Computed values

According to SevenNet-l3i5 (machine-learned potential), Hf2WSi2 (P4/mbm) has a shear modulus (Hill average) of 71.20 GPa, a Young's modulus (Hill average) of 187.3 GPa, an elastic constant C11 of 293.7 GPa, an elastic constant C12 of 156.2 GPa, an elastic constant C13 of 132.2 GPa and an elastic constant C33 of 171.6 GPa. At the PET-OMat-S (machine-learned potential) level, ordered MgS0.5Te0.5 (I-42d) shows a shear modulus (Hill average) of 15.95 GPa, a Young's modulus (Hill average) of 42.77 GPa, an elastic constant C11 of 57.34 GPa, an elastic constant C12 of 38.62 GPa, an elastic constant C13 of 38.32 GPa and an elastic constant C33 of 58.05 GPa. At the SevenNet-0+D3(BJ) (machine-learned potential) level, CaHfBr6 (Pmma) shows a shear modulus (Hill average) of 10.34 GPa, a Young's modulus (Hill average) of 27.15 GPa, a highest zone-centre vibration of the computed cell of 220.4 cm⁻¹ and a Poisson's ratio (Hill average) of 0.313. According to MACE-MPA-0 (machine-learned potential), La3MnInS7 (P6_3) (remark: not the ground state) has a shear modulus (Hill average) of 23.53 GPa, a Young's modulus (Hill average) of 60.46 GPa, an elastic constant C11 of 79.83 GPa, an elastic constant C12 of 23.95 GPa, an elastic constant C13 of 37.86 GPa and an elastic constant C33 of 62.95 GPa. At the PBEsol level, Mg4Cd4S4TeSe3 (I4/mmm) shows a shear modulus (Hill average) of 36.86 GPa, a Young's modulus (Hill average) of 94.40 GPa, a highest zone-centre vibration of the computed cell of 277.2 cm⁻¹, a Poisson's ratio (Hill average) of 0.280, a longitudinal speed of sound in a polycrystal of 4.829 km/s and a transverse speed of sound in a polycrystal of 2.668 km/s. At the SevenNet-0 (machine-learned potential) level, Si2GeO6 (Cm) shows a shear modulus (Hill average) of 116.2 GPa, a Young's modulus (Hill average) of 293.5 GPa, an energy of mixing from GeO2 and SiO2 in the C2/m structure of 24.83 meV/atom, a Poisson's ratio (Hill average) of 0.262, a longitudinal speed of sound in a polycrystal of 8.872 km/s and a transverse speed of sound in a polycrystal of 5.035 km/s. According to PET-OMAD-S (machine-learned potential), V3Mo3Sb2 (R32) has a shear modulus (Hill average) of 109.9 GPa, a Young's modulus (Hill average) of 279.3 GPa, an elastic constant C11 of 345.2 GPa, an elastic constant C12 of 127.9 GPa, an elastic constant C13 of 138.7 GPa and an elastic constant C33 of 331.2 GPa. According to PBEsol, Cs2YbBrCl3 (Immm) has a shear modulus (Hill average) of 8.94 GPa, a Young's modulus (Hill average) of 23.38 GPa, a highest zone-centre vibration of the computed cell of 244.9 cm⁻¹, an energy of mixing from Cs2YbCl4 and Cs2YbBr4 in the I4/mmm structure of 19.52 meV/atom, a Poisson's ratio (Hill average) of 0.308 and a longitudinal speed of sound in a polycrystal of 2.779 km/s. According to PBEsol, RbAuS2 (Cmcm) has a shear modulus (Hill average) of 7.24 GPa, a Young's modulus (Hill average) of 19.16 GPa, a Poisson's ratio (Hill average) of 0.323, a longitudinal speed of sound in a polycrystal of 2.545 km/s and a transverse speed of sound in a polycrystal of 1.301 km/s. According to SevenNet-0 (machine-learned potential), Hf3VN (Cmcm) has a shear modulus (Hill average) of 32.55 GPa, a Young's modulus (Hill average) of 90.57 GPa, a highest zone-centre vibration of the computed cell of 455.0 cm⁻¹, a Poisson's ratio (Hill average) of 0.391, a longitudinal speed of sound in a polycrystal of 3.905 km/s and a transverse speed of sound in a polycrystal of 1.649 km/s. At the MACE-MPA-0 (machine-learned potential) level, Zr2ZnN (Cmcm) shows a shear modulus (Hill average) of 75.14 GPa, a Young's modulus (Hill average) of 190.8 GPa, a highest zone-centre vibration of the computed cell of 437.8 cm⁻¹, a Poisson's ratio (Hill average) of 0.270, a longitudinal speed of sound in a polycrystal of 5.868 km/s and a transverse speed of sound in a polycrystal of 3.296 km/s. At the PET-OMat-S (machine-learned potential) level, HfZrTi6N8 (Fmmm) shows a shear modulus (Hill average) of 146.2 GPa, a Young's modulus (Hill average) of 367.9 GPa, a highest zone-centre vibration of the computed cell of 667.0 cm⁻¹, an energy of mixing from HfTi3N4 and ZrTi3N4 in the Pmmm structure of -0.123 meV/atom, a Poisson's ratio (Hill average) of 0.259 and a longitudinal speed of sound in a polycrystal of 8.152 km/s. At the MACE-MPA-0 (machine-learned potential) level, Y3Rh2Au3 (P-62m) shows a shear modulus (Hill average) of 35.61 GPa, a Young's modulus (Hill average) of 95.08 GPa, an elastic constant C11 of 151.7 GPa, an elastic constant C12 of 77.60 GPa, an elastic constant C13 of 73.67 GPa and an elastic constant C33 of 118.7 GPa. According to MACE-MPA-0+D3(BJ) (machine-learned potential), AlGaPbBr6 (R3) has a shear modulus (Hill average) of 4.72 GPa, a Young's modulus (Hill average) of 11.94 GPa, an elastic constant C11 of 20.66 GPa, an elastic constant C12 of 6.36 GPa, an elastic constant C13 of 1.43 GPa and an elastic constant C33 of 17.65 GPa. At the EAM (force field) level, TiCuAl (P-6m2) (remark: doubtful: it relaxed to a cell whose proportions differ from the given one's by over 8%) shows a shear modulus (Hill average) of 22.63 GPa, a Young's modulus (Hill average) of 59.95 GPa, an elastic constant C11 of 84.01 GPa, an elastic constant C12 of 42.69 GPa, an elastic constant C13 of 25.80 GPa and an elastic constant C33 of 169.8 GPa. At the SevenNet-0 (machine-learned potential) level, K2LiRhF6 (Fm-3m) shows a shear modulus (Hill average) of 16.04 GPa, a Young's modulus (Hill average) of 43.35 GPa, an elastic constant C11 of 58.29 GPa, an elastic constant C12 of 43.64 GPa, an elastic constant C44 of 26.92 GPa and a Poisson's ratio (Hill average) of 0.351. According to r2SCAN, SnPbTi2O6 (I4mm) has a shear modulus (Hill average) of 43.66 GPa, a Young's modulus (Hill average) of 109.8 GPa, an energy of mixing from PbTiO3 and SnTiO3 in the P4mm structure of -2.939 meV/atom, a Poisson's ratio (Hill average) of 0.258, a longitudinal speed of sound in a polycrystal of 4.546 km/s and a transverse speed of sound in a polycrystal of 2.598 km/s. According to PET-MAD-S 1.6 (machine-learned potential), FrLiZnPo2 (I-4m2) has a shear modulus (Hill average) of 14.30 GPa, a Young's modulus (Hill average) of 34.82 GPa, an elastic constant C11 of 46.77 GPa, an elastic constant C12 of 3.51 GPa, an elastic constant C13 of 12.53 GPa and an elastic constant C33 of 34.26 GPa. At the PET-MAD-S 1.6 (machine-learned potential) level, Sn2Ge3Se4Te (Cm) shows a shear modulus (Hill average) of 17.72 GPa, a Young's modulus (Hill average) of 44.06 GPa, a Poisson's ratio (Hill average) of 0.243, a longitudinal speed of sound in a polycrystal of 3.054 km/s, a transverse speed of sound in a polycrystal of 1.779 km/s and an elastic Debye temperature of 196.7 K. According to PET-MAD-S 1.6 (machine-learned potential), ZrTiPt2Si2 (R3m) has a shear modulus (Hill average) of 66.22 GPa, a Young's modulus (Hill average) of 176.0 GPa, an elastic constant C11 of 269.8 GPa, an elastic constant C12 of 127.1 GPa, an elastic constant C13 of 119.7 GPa and an elastic constant C33 of 268.4 GPa. According to PET-OMat-S (machine-learned potential), Ca4Pd4As3P (Fmm2) has a shear modulus (Hill average) of 22.57 GPa, a Young's modulus (Hill average) of 60.42 GPa, a highest zone-centre vibration of the computed cell of 322.6 cm⁻¹, an energy of mixing from CaPdAs and CaPdP in the P-6m2 structure of 1.784 meV/atom, a Poisson's ratio (Hill average) of 0.338 and a longitudinal speed of sound in a polycrystal of 4.127 km/s. According to PET-OMat-S (machine-learned potential), Zr3Ti2NbSn2Pb (Amm2) has a shear modulus (Hill average) of 41.92 GPa, a Young's modulus (Hill average) of 111.8 GPa, a highest zone-centre vibration of the computed cell of 258.6 cm⁻¹, an energy of mixing from Zr3Ti3Sn2Pb and Zr3Nb3Sn2Pb in the P-62m structure of -4.773 meV/atom, a Poisson's ratio (Hill average) of 0.334 and a longitudinal speed of sound in a polycrystal of 4.644 km/s. According to MACE-MPA-0 (machine-learned potential), ScTiVIr2 (I-4m2) (remark: doubtful: it relaxed to a cell whose proportions differ from the given one's by over 8%) has a shear modulus (Hill average) of 34.96 GPa, a Young's modulus (Hill average) of 97.08 GPa, an elastic constant C11 of 172.2 GPa, an elastic constant C12 of 118.3 GPa, an elastic constant C13 of 127.7 GPa and an elastic constant C33 of 233.2 GPa. According to PET-OMAD-S (machine-learned potential), ordered Hf0.5Ti0.5Te2 (Imma) has a shear modulus (Hill average) of 19.42 GPa, a Young's modulus (Hill average) of 49.70 GPa, a Poisson's ratio (Hill average) of 0.280, a longitudinal speed of sound in a polycrystal of 2.935 km/s, a transverse speed of sound in a polycrystal of 1.623 km/s and an elastic Debye temperature of 178.0 K.